HSE06 ΔSCF on r2SCAN+rVV10 geometries gives a surface N atom (bonded to H and 2 Si; 1.9 Å below the surface's top heavy atom; one of 9 alike) of β-Si3N4(0001) with 6.0 Cl and 6.0 NH per nm² (remark: its lab check passed, but had no case like this) a core-level N 1s binding energy (from the vacuum level, calibrated to one measured line) of 403.15 eV and a core-level N 1s binding-energy shift (relative to the substrate's own line) of 0.43 eV.

r2SCAN with a full core hole gives an O atom (neighbours Ga at 1.81 Å (which has 4 O), Zn at 1.99 Å (4 O), In at 2.06 Å (4 O); 1.8 Å from the defect) at an O vacancy (charge +2; the missing O was bonded to 3 In and 1 Ga; nearest metals Ga at 2.1 Å, In at 2.4 Å, In at 2.4 Å, In at 2.6 Å and In at 3.1 Å) in amorphous InGaZnO4 of low density (5.53 g/cm³) (1 eV broadening, energy scale calibrated to ZnO's measured peak) (remark: such values missed their lab check; a learned potential made the glass) an onset of the O K-edge absorption (where the cross-section reaches 0.25 Mb) of 531.87 eV, a centroid of the O K-edge absorption (over 528 to 548 eV) of 538.53 eV, a peak energy of the O K-edge absorption (1st of 3 peaks) of 533.4 eV, a peak energy of the O K-edge absorption (2nd of 3 peaks) of 535.7 eV and a peak energy of the O K-edge absorption (3rd of 3 peaks) of 543.2 eV.

r2SCAN+rVV10 predicts that the etch step HBr(g) → Br (on 3 Mo) + H (on 3 Mo) (HBr breaking its H-Br bond) on clean Mo(110) (A = 1.12 nm² per surface cell) (remark: not checked against measurements; no saddle was found) has an activation barrier (from the start of the path) of 0.00 eV.

RPBE//rev-vdW-DF2 gives the decomposition of surface-bound SiF₂ to surface-bound SiF and fluorine adatom on Ru(0001) (remark: not checked against measurements) a reaction energy (each species adsorbed separately) of 0.71 eV.

one-shot HSE06 on r2SCAN+rVV10 orbitals and geometries gives a β-Ga₂O₃(001) slab in vacuum (6 cation layers, bulk space group C2/m) (indexed using lattice parameters 12.2, 3.0 and 5.8 Å, 2×1 simulation cell, 2 HF per 37 Å² added to each of the two surfaces) (remark: this method missed its lab check; sensitive to the arrangement of H; the k-mesh can miss a band edge) an ionisation energy (from the bulk band edge, mean of both faces) of 9.39 eV.

harmonic transition-state theory on r2SCAN+rVV10//rev-vdW-DF2 predicts that the CHCHCHCCHO* + O* → CCHCHCCHO* + OH* step on the (111) surface of Ir (remark: the same calculation in rev-vdW-DF2 missed its lab check on barriers) has a log10 of the forward rate constant in s⁻¹ (200 °C, per site at unit coverages) of -1.9, a log10 of the forward rate constant in s⁻¹ (300 °C, per site at unit coverages) of 0.8, a log10 of the forward rate constant in s⁻¹ (400 °C, per site at unit coverages) of 2.7 and a log10 of the backward rate constant in s⁻¹ (300 °C, per site at unit coverages) of 2.1.

ωB97M-V//PBE0-D3(BJ) predicts that the gas-phase reaction AlH2(NEt2) → AlH + HNEt2 (remark: not checked against measurements) has a reaction enthalpy at 298 K of 201.7 kJ/mol, a Gibbs energy of reaction at 298 K and 1 bar of 158 kJ/mol, a Gibbs energy of reaction at 500 K and 1 bar of 128 kJ/mol and a Gibbs energy of reaction at 700 K and 1 bar of 100 kJ/mol.

transition-state theory on optB88-vdW//r2SCAN+rVV10 predicts that the reaction Mo(NtBu)2(NMe2)2 → Mo(NtBu)2(NMe2)* + NMe2* (Mo(NtBu)2(NMe2)2 = bis(tert-butylimido)bis(dimethylamido)molybdenum) at a full inhibitor layer of acetylacetone (enol) (bound by Hacac → C5H7O2* + ½ H2; 3.4 per nm²) on bare TiN(100) (1.78 nm² cell, gas at 10 Pa) (remark: not checked against measurements; from a constrained structure, not a true saddle; with estimated vibrations) has a log10 of the reaction probability per collision (250 °C) of -42.8.